Task: estimate the HSE06 result for Cu2GaAl (C2/m).
Answer: incompressibility 98 GPa

Q: What does HSE06 give for HfRhPt (P63/mmc)?
A: The ΔHf is -1.13 eV per atom.

Task: estimate the BLYP result for Au5SiP (P4/mmm) (remark: doubtful: it includes the strain energy of another functional's geometry).
Answer: ΔHf 0.31 eV per atom

Q: What does LDA give for tetragonal Ni8CrV (P4/m)?
A: The D(E) averaged from about 0.4 eV below to about 0.4 eV above EF is 1.278 states/eV per atom and the E_mix (ref. VNi4 and CrNi4, both I4/m) is -1.213 meV/atom.

Task: estimate the PET-OMAD-S+D3(BJ) (machine-learned potential) result for tetradymite-type Sb2SeTe2 (+6.75% shear, axes [1-100] and [0001]).
Answer: frequency of the lowest Γ-point optical mode (negative values denote imaginary frequencies) 44.51 cm⁻¹

Task: estimate the rVV10 result for monoclinic Ge2S3Te (Pm) (remark: without LO-TO splitting).
Answer: highest-frequency Γ mode without LO–TO splitting 332 cm⁻¹

Task: estimate the GAM result for monoclinic Ga4N3Sb (Pm).
Answer: volume per atom 17.5 Å3/atom

Q: What does MVS give for cubic Ni5Ta (F-43m) (ε_[111] = -2.4%, uniaxial)?
A: The D(E) averaged from about 0.2 eV below to about 0.2 eV above EF is 0.745 states/eV per atom.

Q: What does HSEsol give for Zr2CuGe (P4/mmm) (on the lattice of Ti2CuGe) (remark: doubtful)?
A: The average Fermi velocity is 4.719 10⁵ m/s.

Q: What does r²SCAN give for Li3BiTe4 (Cmmm)?
A: The calculated electronic band gap is 0.00 eV.

Q: What does HSE06 give for LaNi2Sn (R-3m)?
A: The calculated electronic band gap is 0.00 eV.

Q: What does SCAN give for orthorhombic Ga2BN2P (Imm2)?
A: The calculated smallest valence-to-conduction band gap at the same k-point is 1.624 eV.